the reaction CH3CH(CH3)OH* → CH3CH(CH2)OH* + H* on Mo(110) precovered with 10.7 O per nm², 1.12 nm² cell / harmonic transition-state theory on optB88-vdW//rev-vdW-DF2 (remark: the same calculation in rev-vdW-DF2 missed its lab check on clean surfaces' barriers; the layer has a lower arrangement that the search missed; the barrier may be too high, as the path starts above the reactants' lowest state; any barrier to entering the layer is left out; may be too fast, as any rise to the separated fragments isn't counted) / base-10 logarithm of the reaction probability per incident gas molecule at 300 °C, if not blocked by the layer -5.5